Simulation summary

compound & space group & system & method & remark & result \\
\hline
RuSr₂KO₅ & Immm, No. 71 & (010) slab, d_slab = 9.1 Å & HSE06 hybrid DFT & not the ground state & largest local magnetic moment (spin contribution) 1.754 μB \\
GaMnInF₆ & P312, No. 149 & (112̄0) slab, d_slab = 5.4 Å & HISS & - & largest local magnetic moment (spin contribution) 4.366 μB \\
rhombohedral europium oxide fluoride & - & - & HSE06 hybrid DFT & - & largest local magnetic moment (spin contribution) 5.906 μB \\
Ca₂SeTe & P4/mmm, No. 123 & neutral V_Ca (next to 2 Se and 4 Te), 32-atom supercell & rev-vdW-DF2 & - & largest local magnetic moment (spin contribution) 0.000 μB \\
V₂Ga₂O₇ & C2/m, No. 12 & (010) slab, d_slab = 12.8 Å & MGGAC & - & largest local magnetic moment (spin contribution) 1.058 μB \\
RbCrSe2 & R3m & (11-20) surface, 3.8 Å film & DFT (PBEsol) & - & largest local magnetic moment (spin contribution) 2.943 μB \\
CuF₃ (copper trifluoride) & P6₃22, No. 182 & neutral Oᵢ, 24-atom supercell & DFT (PBEsol) & - & largest local magnetic moment (spin contribution) 0.793 μB \\
Ga₂Co₃Fe & P4/mmm, No. 123 & Mn_Fe, substitution level 1/4 & r2SCAN meta-GGA & doubtful & largest local magnetic moment (spin contribution) 3.446 μB \\
NbCrCa₂O₆ & P2₁/c, No. 14 & (010) slab, d_slab = 5.5 Å & r2SCAN meta-GGA & not the ground state & largest local magnetic moment (spin contribution) 2.329 μB \\
1T-NiLi₂O₂ & - & (0001) slab, d_slab = 4.9 Å & LDA+U+SOC & - & largest local magnetic moment (spin contribution) 1.667 μB; maximum absolute m_orb over all atomic sites 0.222 μB \\
rocksalt neptunium monotelluride & - & (110) slab, d_slab = 12.9 Å & DFT (PBEsol) & - & largest local magnetic moment (spin contribution) 4.078 μB \\
ReK₃H₆ & Fm3̄m, No. 225 & (110) slab, d_slab = 6.0 Å & optB88-vdW & - & largest local magnetic moment (spin contribution) 1.428 μB \\
NiTeO₄ & Imma, No. 74 & - & r2SCAN meta-GGA & not the ground state & largest local magnetic moment (spin contribution) 1.661 μB \\
FeScBa₂O₆ & Fm3̄m, No. 225 & - & r2SCAN meta-GGA & not the ground state & largest local magnetic moment (spin contribution) 2.438 μB \\
CrSc₂SbO₈ & Cmmm, No. 65 & - & N12 & - & largest local magnetic moment (spin contribution) 1.083 μB \\
HfVW2O10 & Cm & - & HSE12 & - & largest local magnetic moment (spin contribution) 0.995 μB \\